Calculated properties

HSE06-D3(BJ)//r²SCAN+rVV10 run on methyl-functionalized amorphous SiO₂ (model of SiOCH) with 2.8 Si-CH₃/nm² and 1.4 OH/nm², bis(2,4-dimethylpentadienyl)ruthenium adsorbed on a full inhibitor layer of bis(dimethylamino)dimethylsilane (bound by SiMe2(NMe2)2 + H* → SiC4H12N* + C2H7N; 0.7 per nm²), 1.45 nm² supercell (remark: not checked against measurements; one patch of a glass that a learned potential made; the slab may have a lower form) finished: molecular adsorption energy (negative if bound) = -0.81 eV